{"compound": "SrCaPd2Ga4Si2", "space_group": "C2", "method": "rev-vdW-DF2", "remark": "doubtful: it includes the strain energy of another functional's geometry", "ΔHf [eV atom⁻¹]": -0.6}
{"compound": "NbWO4", "space_group": "Cmmm", "method": "LDA", "remark": "doubtful: it includes the strain energy of another functional's geometry", "ΔHf [eV atom⁻¹]": -2.6}
{"compound": "Al6SbAs5", "space_group": "R3", "method": "MACE-MPA-0 (machine-learned potential)", "ΔHf [eV atom⁻¹]": -0.4}
{"compound": "LaNiCuSi2", "space_group": "P4/nmm", "method": "rSCAN", "remark": "doubtful: it includes the strain energy of another functional's geometry", "ΔHf [eV atom⁻¹]": -0.7}
{"compound": "Li2SiSeO6", "space_group": "R3", "method": "mBEEF", "ΔHf [eV atom⁻¹]": -1.9}
{"compound": "HfZrLiCuSn4", "space_group": "Pmm2", "method": "r2SCAN", "ΔHf [eV atom⁻¹]": -0.3}
{"compound": "Ir2Si", "space_group": "Fm-3m", "method": "MACE-MPA-0 (machine-learned potential)", "ΔHf [eV atom⁻¹]": -0.5}
{"compound": "CsRbZn2Bi2", "space_group": "P4mm", "method": "HSE06", "remark": "doubtful: it includes the strain energy of another functional's geometry", "ΔHf [eV atom⁻¹]": -0.3}
{"compound": "Pb2Ga2O5", "space_group": "Immm", "method": "PBEsol", "ΔHf [eV atom⁻¹]": -1.3}
{"compound": "MgZn3SeTe3", "space_group": "Amm2", "method": "HSE06", "ΔHf [eV atom⁻¹]": -0.7}
{"compound": "Hf4Fe3Pt", "space_group": "Pmmm", "method": "mBEEF", "remark": "doubtful: it includes the strain energy of another functional's geometry", "ΔHf [eV atom⁻¹]": -0.5}
{"compound": "Hf4TiCr", "space_group": "Amm2", "method": "LDA", "remark": "doubtful: it includes the strain energy of another functional's geometry", "ΔHf [eV atom⁻¹]": 0.1}